Simulation summary

ωB97X-D3(BJ) predicts that the gas-phase ligand exchange Sn(N(CH3)2)4 + SiH2Cl2 → Sn(N(CH3)2)3Cl + SiH2ClN(CH3)2 has a ΔS$_{rxn}$ at 298 K and 1 bar of 17.1 J/(mol K) and a change in zero-point energy on reaction of 3.6 kJ mol⁻¹.

ωB97X-D3(BJ) gives the vapor-phase ligand metathesis of RhCl3 with GeH4 giving RhHCl2 and GeH3Cl (remark: a ground state's spin is unsure) a ΔS$_{rxn}$ at 298 K and 1 bar of 31.2 J/(mol K) and a change in zero-point energy on reaction of 0.0 kJ mol⁻¹.

ωB97X-D3(BJ) gives the gas-phase conversion of ZrCl$_{4}$ to Zr(CH$_{3}$CH$_{2}$O)Cl$_{3}$ via protonolysis by CH$_{3}$CH$_{2}$OH with release of HCl a ΔS$_{rxn}$ at 298 K and 1 bar of 10.1 J/(mol K) and a change in zero-point energy on reaction of -10.9 kJ mol⁻¹.

ωB97X-D3(BJ) gives the gas-phase reaction SiCl3(CH2CH2CH3) + SiH(OSiH3)3 → SiHCl2(CH2CH2CH3) + SiCl(OSiH3)3 (second reactant: a molecular model of a hydride; surface modeled: silica) a ΔS$_{rxn}$ at 298 K and 1 bar of 13.7 J/(mol K).

ωB97X-D3(BJ) gives the gas-phase protolysis RhCl(PF3)2 + HN(CH3)2 → Rh(N(CH3)2)(PF3)2 + HCl a ΔS$_{rxn}$ at 298 K and 1 bar of -27.8 J/(mol K) and a change in zero-point energy on reaction of -14.1 kJ mol⁻¹.

ωB97X-D3(BJ) gives the gas-phase ligand-exchange reaction ZrH$_{2}$Cl$_{2}$ + AlH$_{3}$ → ZrH$_{3}$Cl + AlH$_{2}$Cl a ΔS$_{rxn}$ at 298 K and 1 bar of 8.5 J/(mol K) and a change in zero-point energy on reaction of 0.3 kJ mol⁻¹.

ωB97X-D3(BJ) predicts that the gas-phase protolysis SiCl3OH + H2O → SiCl2(OH)2 + HCl has a ΔS$_{rxn}$ at 298 K and 1 bar of -2.7 J/(mol K) and a change in zero-point energy on reaction of -5.3 kJ mol⁻¹.

ωB97X-D3(BJ) predicts that the gas-phase reaction Mo(MeCp)(CO)(NO) + Si(OH)(OSiH3)3 → MoH(OSi(OSiH3)3)(MeCp)(CO)(NO) (second reactant: a molecular model of a lone silanol; surface modeled: silica) (remark: the path may end in a higher isomer of the product) has a ΔS$_{rxn}$ at 298 K and 1 bar of -227.8 J/(mol K) and a change in zero-point energy on reaction of 0.4 kJ mol⁻¹.

ωB97X-D3(BJ) gives the gas-phase protolysis TaH3Cp2 + N2H4 → TaH2(NH2NH)Cp2 + H2 a ΔS$_{rxn}$ at 298 K and 1 bar of -40.2 J/(mol K) and a change in zero-point energy on reaction of -17.3 kJ mol⁻¹.

ωB97X-D3(BJ) predicts that the gas-phase conversion of SiH$_{2}$F$_{2}$ to SiH$_{3}$F via protonolysis by H$_{2}$ with release of HF has a ΔS$_{rxn}$ at 298 K and 1 bar of 19.0 J/(mol K) and a change in zero-point energy on reaction of 9.9 kJ mol⁻¹.

ωB97X-D3(BJ) (ωB97X-V for some structures) predicts that the gas-phase oxidative addition Ru(cymene) + CH3OH → RuH(cymene)(CH3O) (cymene: p-cymene) has a ΔS$_{rxn}$ at 298 K and 1 bar of -183.4 J/(mol K) and a change in zero-point energy on reaction of 2.3 kJ mol⁻¹.

ωB97X-D3(BJ) gives the gas-phase protolysis RuF5 + HCOOH → Ru(HCOO)F4 + HF a ΔS$_{rxn}$ at 298 K and 1 bar of -42.8 J/(mol K) and a change in zero-point energy on reaction of -4.4 kJ mol⁻¹.

ωB97X-D3(BJ) predicts that the gas-phase ligand exchange AlH(CH3CH(CH3)O)(CH3) + SiH4 → AlH2(CH3CH(CH3)O) + SiH3CH3 has a ΔS$_{rxn}$ at 298 K and 1 bar of 9.5 J/(mol K) and a change in zero-point energy on reaction of 2.6 kJ mol⁻¹.

ωB97X-D3(BJ) gives the gas-phase abstraction Si(CH3)3(N(CH3)2) + NH2 → Si(CH3)3(N(CH2)(CH3)) + NH3 a ΔS$_{rxn}$ at 298 K and 1 bar of 8.0 J/(mol K) and a change in zero-point energy on reaction of 4.0 kJ mol⁻¹.

ωB97X-D3(BJ) gives the gas-phase ligand exchange MoH2Cl3 + BH3 → MoH3Cl2 + BH2Cl a ΔS$_{rxn}$ at 298 K and 1 bar of 2.7 J/(mol K) and a change in zero-point energy on reaction of 4.6 kJ mol⁻¹.

ωB97X-D3(BJ) gives the gas-phase oxidative addition Mo(EtCp)2 + HI → MoH(EtCp)2I a ΔS$_{rxn}$ at 298 K and 1 bar of -174.7 J/(mol K) and a change in zero-point energy on reaction of 19.8 kJ mol⁻¹.

ωB97X-D3(BJ) predicts that the gas-phase silylation Sc(Me-amd)Cp2 + SiH4 → Sc(SiH3)Cp2 + HMe-amd (HMe-amd: N,N'-dimethylacetamidine, Me-amd: N,N'-dimethylacetamidinate) has a ΔS$_{rxn}$ at 298 K and 1 bar of 47.4 J/(mol K) and a change in zero-point energy on reaction of 9.2 kJ mol⁻¹.

ωB97X-D3(BJ) gives the gas-phase conversion of SiH$_{2}$I$_{2}$ to SiHI$_{2}$OCH(CH$_{3}$)$_{2}$ via protonolysis by CH$_{3}$CH(CH$_{3}$)OH with release of H$_{2}$ a ΔS$_{rxn}$ at 298 K and 1 bar of -63.4 J/(mol K) and a change in zero-point energy on reaction of -17.4 kJ mol⁻¹.

ωB97X-D3(BJ) predicts that the gas-phase conversion of SiHF$_{3}$ to SiH$_{2}$F$_{2}$ via protonolysis by H$_{2}$ with release of HF has a ΔS$_{rxn}$ at 298 K and 1 bar of 27.5 J/(mol K) and a change in zero-point energy on reaction of 11.3 kJ mol⁻¹.

ωB97X-D3(BJ) gives the abstraction reaction CrO$_{2}$Cl$_{2}$ + CH$_{3}$ → CrO$_{2}$Cl + CH$_{3}$Cl in the gas phase a ΔS$_{rxn}$ at 298 K and 1 bar of 28.8 J/(mol K) and a change in zero-point energy on reaction of 13.9 kJ mol⁻¹.

ωB97X-D3(BJ) predicts that the gas-phase protolysis Ti(CH3)2Cp2 + HCOOH → Ti(HCOO)(CH3)Cp2 + CH4 has a ΔS$_{rxn}$ at 298 K and 1 bar of -24.0 J/(mol K) and a change in zero-point energy on reaction of -1.6 kJ mol⁻¹.

ωB97X-D3(BJ) predicts that the gas-phase oxidative addition Ru(PF3)4 + HCl → RuHCl(PF3)4 has a ΔS$_{rxn}$ at 298 K and 1 bar of -154.7 J/(mol K) and a change in zero-point energy on reaction of 9.4 kJ mol⁻¹.

ωB97X-D3(BJ) gives the gas-phase conversion of WOCl$_{3}$F to WOCl$_{2}$F$_{2}$ via protonolysis by HF with release of HCl a ΔS$_{rxn}$ at 298 K and 1 bar of -3.5 J/(mol K) and a change in zero-point energy on reaction of -3.9 kJ mol⁻¹.

PBE0-D3(BJ) predicts that the gas-phase reaction HfCpCl3 → HfCpCl2 + Cl (remark: not checked against measurements) has an entropy of reaction at 298 K and 1 bar of 135 J/(mol K).